DFT results

rhombohedral Y2Co3Ru(20-25) surface (space group R-3m, #166) | DFT-r2SCAN | surface energy: 1.70 J/m²
rhombohedral Nb15Al3Sn2(01-12) surface (space group R32, #155) | DFT-r2SCAN | surface energy: 2.04 J/m²
δ-FeAl3Si2(010) surface (space group Pbcn, #60), no spin | DFT-r2SCAN | surface energy: 1.50 J/m²
TlAgCd2Te3 (space group P63/mmc), (11-21) surface | r2SCAN+rVV10 | surface energy: 0.33 J/m²
orthorhombic Mn2CrTe3(100) surface (space group Ibam, #72) | DFT-r2SCAN | surface energy: 0.22 J/m²
monoclinic Fe6SiB(010) surface (space group P21/m, #11) | DFT-r2SCAN | surface energy: 2.17 J/m²
tetragonal bismuth sesquioxide(101) surface (space group P-421c, #114) | DFT-r2SCAN | surface energy: 0.37 J/m²
Nb3V2Mn7 (space group R3m), (01-15) surface | DFT-r2SCAN | surface energy: 2.42 J/m²